DFT results

## CH3NCCH2* + O* → CH3NCCH* + OH* on Ru(10-11)
rev-vdW-DF2 results
remark: this method missed its lab check
activation barrier from the separately adsorbed reactants: 1.51 eV

## the reaction Mo(acac)2* + O* → Mo(CH3C(O)CC(CH3)O)(acac)* + OH* on Mo(110), acac: acetylacetonate
RPBE//rev-vdW-DF2 results
remark: the barrier may be too low, as DFT didn't follow the whole path
activation barrier from the separately adsorbed reactants: 1.73 eV

## reaction of adsorbed RhCl3 with adsorbed AlH2 to form adsorbed AlH2Cl and RhCl2 on Rh(111)
r2SCAN+rVV10//rev-vdW-DF2 results
remark: the same calculation in rev-vdW-DF2 missed its lab check; a bond is so stretched that an adsorbate may be little more than its pieces; only an estimate, as no saddle converged; the slab's lower magnetic state isn't used
activation barrier from the separately adsorbed reactants: 0.10 eV

## CCHCHCHC* + O* → CCHCHCC* + OH* on Ir(211)
rev-vdW-DF2 results
remark: this method missed its lab check
activation barrier from the separately adsorbed reactants: 1.89 eV